crystal  theory  remark  energy change of the surface reaction, each species adsorbed on its own [eV]
C<sub>2</sub>H<sub>4</sub>* → CH<sub>2</sub>CH* + H* on Ru(0001)  RPBE//rev-vdW-DF2  not checked against measurements  -0.28